Simulation summary

r2SCAN, for the best-conducting or the mean polarisation gives rhombohedral KBa3F6 (#166) an interband onset energy (interband ε₂ = 1, best-conducting or average polarisation) of 9.25 eV and an Epl of the lowest plasmon mode (best-conducting or average polarization) of 1.47 eV.

r2SCAN+rVV10 gives orthorhombic CsCdScSe3 (#63) a mass density of 5.00 g/cm³, an energy relative to the most stable decomposition products of 37 meV/atom and a cohesive energy Ec of 3.87 eV/atom.

vdW-DF-cx predicts that monoclinic Tl3(OH)2Cl (#8) has a net magnetic moment μ of 0.00 μ_B/atom.

r2SCAN+rVV10 predicts that orthorhombic Pt2TeCl2 (#72) has a frequency of the lowest Γ-point optical mode of 32 cm⁻¹ and a highest phonon frequency at Γ with the non-analytical term correction of 325 cm⁻¹.